wurtzite AlN (P63mc), Ge on Al's site next to interstitial N, charge -1, spin 1/2, about Cs symmetry, nucleus: Al with 4 N at 1.87 to 1.89 Å, 3.21 Å from the atom with the most spin, mean of 2 alike by r2SCAN on HSE06 geometries (remark: this charge is never the stable one) → ²⁷Al nuclear quadrupole coupling constant (NQCC) 1.69 MHz, spin density integrated over the atom's Voronoi cell 0.009 electrons